Simulation summary

Formula & Symmetry & Case & Method & Lowest optical phonon frequency at Γ (imaginary shown as negative) [cm^-1] \\
\hline
PbCl2 & - & nanosheet, both in-plane lattice constants changed by +3% & DFT (PBE) & 62.65 \\
Ge2Zn2SeTe3 & P4/mmm & - & PET-OMat-S (machine-learned potential) & -100.8 \\
NaPb & P4/mmm & - & DFT (r2SCAN) & 102.8 \\
FeSi-type RuSi & - & biaxial ε_∥ = +0.75%, (001) plane & DFT (r2SCAN) & 164.8 \\
ordered Sn0.4Si0.6 & R-3m & keeping the Ge2Si3 lattice & PET-OMat-S (machine-learned potential) & -41.98 \\
SiGe & P-6m2 & +1.6% uniaxial strain along [11-20] & GFN1-xTB (tight binding) & 47.90 \\
MoWTe4 & - & sheet, +1.5% biaxial strain in its plane & optB88-vdW & 70.13 \\
TaRuCoAl & P4mm & biaxial ε_∥ = +1.5%, (001) plane & DFT (PBEsol) & 134.8 \\
LaLuO3 & C2/m & - & MACE-MPA-0 (machine-learned potential) & -103.3 \\
CoZrO3 & R3c & - & SevenNet-0 (machine-learned potential) & 106.0 \\
ordered W0.5Mo0.5O3 & P21 & biaxial ε_∥ = +0.8%, (001) plane & PET-MAD-S 1.6 (machine-learned potential) & 66.54 \\
WAsBr & - & nanosheet, both in-plane lattice constants changed by +0.5% & PET-OMAD-S (machine-learned potential) & 135.6 \\
HgZnSeTe & R3m & keeping the CdZnSeTe lattice & MACE-MPA-0 (machine-learned potential) & 26.78 \\
BaSc2ZrO6 & R32 & - & MACE-MPA-0 (machine-learned potential) & -246.9 \\
Zr2CN & P4/mmm & keeping the Nb2CN lattice & PET-OMAD-S (machine-learned potential) & 244.5 \\
Mg2Pb2SeTe3 & Fmm2 & - & PET-OMAD-S (machine-learned potential) & 35.32 \\
Ta2SnTiO8 & I-42m & - & DFT (PBE) & -177.0 \\
FePd9 & P-6m2 & - & PET-OMat-S (machine-learned potential) & 23.12 \\
orthorhombic NiSi & Pnma & at 20 GPa & PET-OMAD-S (machine-learned potential) & 186.8 \\
LaYAl2O6 & P4/mmm & - & MACE-MPA-0 (machine-learned potential) & -62.89 \\
MoSSe & P-6m2 & at 2 GPa & PET-OMAD-S+D3(BJ) (machine-learned potential) & 42.21 \\
SnGe7Si4 & Cm & - & GFN1-xTB (tight binding) & 37.64 \\
HfZrNb2O8 & C222 & - & SevenNet-0 (machine-learned potential) & 51.14 \\
ordered Sc0.5In0.5N & R-3m & -4.5% axial strain along [0001] at fixed cross-section & optB88-vdW & 158.2 \\